First-principles data

HSE06 gives gold at the tin position (Au_Sn) in rutile tin dioxide in P4_2/mnm (charge 0, spin 1/2, about C2h symmetry, nucleus: Sn with 6 O at 2.01 to 2.07 Å, 3.22 Å from the atom with the most spin, mean of 2 alike) (remark: the isotropic part lacks core polarization) an A(¹¹⁹Sn) principal value (smallest in magnitude) of 130 MHz, a ¹¹⁹Sn hyperfine A-tensor eigenvalue with the second-largest absolute value of 148 MHz and a tin-119 hyperfine tensor eigenvalue with the largest absolute value of 150 MHz.